Computed values

| Compound | Symmetry | Case | Method | Remark | Substitution energy E_sub [eV] |
|---|---|---|---|---|---|
| antiperovskite Sr3SnO | Pm-3m | Sb substituting for Sn, 1 in 7 | DFT-LDA | doubtful: it includes the strain energy of another functional's geometry | -0.40 |
| SiSSe | - | Bi substituting for Se in a sheet, 1 in 12 | MACE-MPA-0 (machine-learned potential) | - | 1.41 |
| ordered Hf0.25Zr0.75O2 | No. 38 | Nb incorporated on the Zr sublattice (site 2 of 2), 1 in 6 | DFT (r2SCAN) | - | 3.29 |
| ordered Ga0.5Al0.5N | No. 26 | Sn incorporated on the Ga sublattice, 1 in 8 | DFT (PBE) | doubtful: it includes the strain energy of another functional's geometry | 3.26 |
| cubic strontium fluoride | - | In incorporated on the Sr sublattice, 1 in 8 | DFT-LDA | doubtful: it includes the strain energy of another functional's geometry | 6.38 |
| β-HGaO2 | No. 31 | Ge incorporated on the Ga sublattice, 1 in 8 | rSCAN | doubtful: it includes the strain energy of another functional's geometry | 3.03 |
| ordered Cd0.5Zn0.5S | No. 115 | Al incorporated on the Cd sublattice, 1 in 8 | DFT (PBE) | - | 0.08 |
| cobalt(II) selenide (CoSe) | No. 164 | Cu incorporated on the Co sublattice, 1 in 18 | DFT (PBEsol) | - | 0.11 |